[the RPA on formation and cohesion (on r2SCAN's orbitals)] LaRhGe (P2₁/c, No. 14): RPA formation energy = -0.843 eV per atom